First-principles data

CuPaO4 in P4/nmm
functional: r2SCAN+rVV10
density: 7.50 g/cm³
energy above competing phases: 176 meV/atom
cohesive energy: 6.10 eV/atom

MnHfS2 in P63/mmc
functional: r2SCAN
density: 7.29 g/cm³
energy above competing phases: 57 meV/atom
cohesive energy: 5.22 eV/atom
states at Fermi level: 0.13 per eV per atom

Rb$_{3}$Au$_{6}$Hg in Cmmm, No. 65
functional: r2SCAN
density: 9.65 g/cm³
energy above competing phases: 27 meV/atom
cohesive energy: 2.60 eV/atom
states at Fermi level: 0.25 per eV per atom

Er$_{3}$Au in Pnma, No. 62
functional: r2SCAN
density: 10.72 g/cm³
states at Fermi level: 0.54 per eV per atom